Calculated properties

- C8H20Br4N2Pb [P21/c]: r2SCAN+rVV10 volume 11 Å³ per atom
- YAgW2O8 [P2/c]: r²SCAN volume 13 Å³ per atom
- Tm2H4S [R-3m]: r²SCAN volume 11 Å³ per atom
- SrCu2In [R-3m]: r²SCAN volume 23 Å³ per atom
- Tl3NpBr2F6 [P-3m1]: r²SCAN volume 24 Å³ per atom
- Tl2PuI2Br4 [C2/m]: r2SCAN+U volume 39 Å³ per atom
- Y2RhSi3 [Fmmm]: r²SCAN volume 19 Å³ per atom
- BiTi4S8 [C2]: r²SCAN volume 22 Å³ per atom
- Ca5Ag2Sn [I4/mcm]: r²SCAN volume 30 Å³ per atom
- Ca2Cu2SbP [P-6m2]: r²SCAN volume 21 Å³ per atom
- Li4Th3Si4 [Immm]: r²SCAN volume 20 Å³ per atom
- Ca5YSe6 [C2/m]: r2SCAN+rVV10 volume 25 Å³ per atom